DFT results

r²SCAN run on Ni2Pd3 (space group C2/m), element: Ni finished: average Ni 2p3/2 screening shift = -1.13 eV